DFT results

cubic PdSiS (space group P2₁3, no. 198) / DFT-r2SCAN / theoretical smallest direct gap 1.15 eV
monoclinic NbMoS₃ (space group P2₁/m, no. 11) / DFT-r2SCAN / volume 17.4 Å3/atom